Crystal, Symmetry, System, Method, Result, expt.
CaIrO3-type MgSiO₃, -, -, HSE06, computed electronic band gap 7.06 eV, "MgSiO3 (enstatite, Pbca): band gap = 8.8 eV (300 K, normal-incidence specular reflectance)"
InGa₂AlO₆, C2/c, neutral oxygen vacancy, r2SCAN, total magnetic moment change ΔM upon vacancy formation 0.00 Bohr magnetons, -
Sr2Mg2Al15, R-3m, -, r2SCAN, net spin moment 0.00 μ_B/atom, -
La₁₂Y₁₁GaO₂₄(O₂)₁₂, Cm, -, r2SCAN, volumetric mass density 5.70 g/cm³; ΔE vs. competing phases 59 meV atom⁻¹; cohesive energy of the solid 6.29 eV/atom, -